DFT results

1. hydroxylated monoclinic HfO2(-111), with 2.3 terminal OH and 2.3 bridging OH per nm², reaction O-H* + ZrBr4 → O-ZrBr3* + HBr (first ligand exchange), 1.31 nm² cell: transition-state theory on rev-vdW-DF2//r2SCAN+rVV10 (remark: r2SCAN+rVV10 missed its lab check on barriers; a barrierless path may exist; a higher saddle may lie on the way; a lower path may exist; other bonds change too; the products lie above the transition state) lg(k/s⁻¹) for passage over the barrier from the adsorbed state at 100 °C -1.7, lg(k/s⁻¹) for passage over the barrier from the adsorbed state at 200 °C 1.5, lg(k/s⁻¹) for passage over the barrier from the adsorbed state at 300 °C 3.6, lg(k/s⁻¹) for passage over the barrier from the adsorbed state at 400 °C 5.1
2. α-cristobalite SiO2(101) slab with single (Q3) silanols at a coverage of 4.9 nm⁻², C atom (bonded to 3 C and Sr; one of 10 alike) of intact adsorbed Sr(C5Me5)2, areal coverage of 0.61 per square nanometer: r2SCAN+rVV10 (remark: at best metastable, as a reacted form is lower) smallest bonded C–C distance 1.42 angstrom, largest bond length d(C–C) 1.50 angstrom, C-Sr bond distance 2.85 angstrom, height relative to the topmost heavy atom of the surface before adsorption 2.8 angstrom